{"formula": "reaction Mo(N(CH3)2)4(g) + 8/3 SiH4(g) → Mo(s) + 8/3 SiH3N(CH3)2(g) + 2/3 N2(g) + 8/3 CH4(g)", "xc": "optB88-vdW//rev-vdW-DF2", "remark": "this method missed its lab check, putting depositions too far uphill", "electronic contribution to the reaction energy [eV]": -3.59, "ΔG at 200 °C with each gas at 1 bar [eV]": -5.27, "ΔG at 300 °C with each gas at 1 bar [eV]": -5.63, "ΔG at 400 °C with each gas at 1 bar [eV]": -5.99}
{"formula": "amorphous indium gallium zinc oxide (In:Ga:Zn = 1:3:2 in atomic ratio) with interstitial hydrogen", "case": "average over samples", "xc": "HSE06 + transition-state theory with r²SCAN prefactors", "remark": "a learned potential made the glass; the activation energy is too high, to judge by measurements", "common logarithm of the defect's diffusion coefficient in cm² s⁻¹, charge state +1, 100 °C": -19.0, "common logarithm of the defect's diffusion coefficient in cm² s⁻¹, charge state +1, 200 °C": -15.2, "common logarithm of the defect's diffusion coefficient in cm² s⁻¹, charge state +1, 300 °C": -12.8, "common logarithm of the defect's diffusion coefficient in cm² s⁻¹, charge state +1, 400 °C": -11.1}
{"formula": "the aqueous cleavage of the Ge-Si bond of Ge(OSiH3)(SiH3)2-SiH3 (a cluster model of SiGe under its native oxide) by OH⁻", "case": "3 further explicit waters, etchant at 1 mol/L, associative path", "xc": "PBE0-D3(BJ)/SMD//B3LYP-D4", "remark": "this method missed its lab check; the change with temperature is unreliable; rough, as its top isn't a saddle; ωB97M-V's barriers for Ge and SiGe are far above those from measured etch rates", "decadic logarithm of the Eyring–Polanyi rate per bond in s⁻¹ at 80 °C with etchant at 1 mol dm⁻³": -4.3}
{"formula": "amorphous multicomponent oxide with In, Ga and Zn cations in a mole ratio of 2:3:1", "case": "In atom (bonded to 6 O; 3.64 Å from the defect) at an O vacancy holding one H (charge -1; as H on metal; the missing O was bonded to 1 In, 2 Ga and 1 Zn; nearest metals Zn at 1.5 Å, Ga at 1.8 Å, Ga at 2.1 Å, Zn at 2.6 Å and In at 3.6 Å)", "xc": "HSE06 on r²SCAN geometries", "remark": "such values missed their lab check, which had only other elements; a learned potential made the glass; metals trap two of the electrons, and in HSE06 such forms are almost never as stable as charge +1", "¹¹⁵In quadrupole coupling C_Q (eQV_zz/h) [MHz]": -172}
{"formula": "La-incorporated HfO2/SiO2 on Si(001)", "case": "model's 10 Si atoms bonded to two O and two Si in the Si in a stack", "xc": "PBEsol on HSE06 geometries", "remark": "atoms' shifts narrowly missed their lab check; one small model of the interface; the frozen core made Si's shifts 12% too large in test molecules", "average Si 2p binding-energy shift in the initial-state approximation, referenced to the mean of the interior Si atoms [eV]": 0.96, "minimum initial-state Si 2p core-level shift relative to the mean line inside the Si [eV]": 0.74, "maximum initial-state Si 2p core-level shift relative to the mean line inside the Si [eV]": 1.31}
{"formula": "quartz (SiO2)", "sg": "P3_221", "case": "B interstitial (B_i), charge state +2, total spin 1/2, approximate point group C1", "xc": "r²SCAN on HSE06 geometries", "remark": "this charge is never the stable one", "total boron spin population [electrons]": 0.73, "total oxygen spin population [electrons]": 0.24, "total silicon spin population [electrons]": 0.03}
{"formula": "ZrO2:Ca (Pca2₁, 3.12% cation-site substitution, 1.56% of O sites vacant for charge balance)", "case": "(001)-oriented film at 0% biaxial strain, single Zr31CaO63 special quasirandom structure", "xc": "r²SCAN+rVV10", "remark": "not checked against measurements", "a lattice parameter [Å]": 5.273, "cell length b [Å]": 5.065, "c-axis lattice parameter [Å]": 5.103}
{"formula": "(0001) face of bare cobalt", "case": "ordered monolayer of the phosphonic acid C8H19O3P (R-PO(OH)2 → RPO3H* + ½ H2, R = octyl), molecules packed at 4.76 per nm², 1 to a cell", "xc": "rev-vdW-DF2", "remark": "this kind of calculation missed its lab check; such tilts were far too large", "tilt angle of the tails relative to the surface normal [deg]": 21}
{"formula": "Ti-doped tetragonal Hf0.5Zr0.5O2 (P42/nmc) with 6.25% of the cation sites substituted", "case": "lattice-matched to the polar phase's (111) plane under 0% biaxial strain, own minimum-energy orientation, cation disorder from a single Hf15Zr15Ti2O64 SQS", "xc": "DFT-LDA", "remark": "the same calculation in r2SCAN+rVV10 missed its lab check", "energy relative to the polar o-phase (Pca2_1) film [meV per formula unit]": 33.7}
{"formula": "isolated Ga atom on a suspended pristine 1T-SnS2 monolayer", "xc": "HSE06+rVV10 on r²SCAN+rVV10 geometries", "remark": "not checked against measurements", "energy barrier for passing through the monolayer from its lowest-energy site [eV]": 3.42}
{"formula": "tetragonal ZrO2 in P42/nmc with Y at 6.25% of the cation sites, compensating O vacancies at 1.56% and non-compensating O vacancies at 3.12% of the O sites", "case": "0 GPa, Zr30Y2O61 quasirandom supercell, single configuration", "xc": "DFT-LDA", "remark": "not checked against measurements", "shortest axis of the pseudocubic unit cell [Å]": 5.040, "middle pseudocubic lattice parameter [Å]": 5.051, "pseudocubic long-axis length [Å]": 5.089}
{"formula": "MoSi2(10-11) surface reaction MoOI* → MoO* + I* (hexagonal crystal structure, Si-terminated slab)", "xc": "rev-vdW-DF2", "Mo-I separation at the saddle point for the dissociating bond [Å]": 3.54, "imaginary frequency of the transition state (magnitude, rigid slab) [1/cm]": 37, "net Bader charge of the adsorbate at the transition state [e]": -1.22, "ZPE correction to E_a,fwd [eV]": -0.01}